Simulation summary

compound	symmetry	system	theory	remark	stabilisation energy of the self-trapped state [eV]
Sc₂TeSe₂	Immm, orthorhombic	self-trapped hole (STH)	r²SCAN+rVV10	no self-trapped carrier was found	0.00